Calculated properties

compound, symmetry, case, functional, remark, result
InBAs2, P-4m2, -, PBE+D3(BJ), -, average volume per atom 20.4 Å³/atom
CrTiHfN3, P3m1, biaxially strained by +2% in the (0001) plane, GGA-PBE, -, density of states within about 0.2 eV of the Fermi energy 0.415 states/eV per atom; spin polarization P close to the Fermi level -3.21 %; largest local magnetic moment (spin contribution) 2.005 μ_B; E(ε) − E(0) 11.31 meV atom⁻¹; average in-plane stress (tensile positive) 8.649 GPa
tungsten ditelluride (WTe2), -, "sheet, uniaxial ΔL/L_0 = +0.8% along the in-plane direction orthogonal to a shortest lattice vector", r²SCAN+rVV10, -, EA 3.77 eV
GeInSb3Te7, P3m1, -, rev-vdW-DF2, -, crystal density 6.384 g/cm^3; average nearest-neighbor distance 3.007 angstrom; unit-cell edge length a 4.299 angstrom; lattice parameter c 23.50 angstrom; average In-site bond length (6 nearest neighbors) 3.031 angstrom
chromium trioxide (CrO3), Ama2, biaxially strained by +0.8% in the (010) plane, PBE+D3(BJ), doubtful, CBM effective mass 7.47 mₑ
Pb3S2Se, Immm, uniaxial strain ε = -0.75% along [100], optB88-vdW, -, theoretical electronic band gap 0.57 eV
ordered MgGe0.5Si0.5O3, Cc, -, r2SCAN meta-GGA, -, orientationally averaged effective hole mass (harmonic average) 3.749 mₑ
ScTaP2Cl2, P-6m2, -, SCAN, -, theoretical electronic band gap 0.00 eV
Sn2NF4Br, Pmmm, -, GGA-PBEsol, -, density of states within about 0.2 eV of the Fermi energy 0.618 states/eV per atom
FeNiZnPb, P4mm, -, PET-OMat-S (machine-learned potential), -, C11 87.25 GPa; C12 73.35 GPa; C13 63.48 GPa; C33 100.3 GPa; C44 -8.53 GPa
B1 magnesium sulfide, -, "under biaxial strain of +2% in the (001) plane, other dimensions fixed", B3LYP, -, theoretical minimum vertical band gap 5.061 eV
Cr4ZnSiC2, P-6m2, biaxially strained by +1.6% in the (0001) plane, PET-OMAD-S (machine-learned potential), -, E(ε) − E(0) 5.461 meV atom⁻¹; average in-plane stress (tensile positive) 5.020 GPa